Simulation summary

Formula & Space group & Theory & Calculated E_gap [eV] \\
\hline
Rb₈Ge₄Sb₄O₃S₁₃I₄ & No. 1 & hybrid DFT (HSE06) & 2.87 \\
BiAsO₃ & No. 7 & r2SCAN+D4 & 3.39 \\
ordered Ge₀.₅Si₀.₅As & No. 8 & DD-RSH-CAM with spin-orbit coupling & 1.55 \\
NiMn2Se4 & Fd-3m & DFT (r2SCAN) & 0.00 \\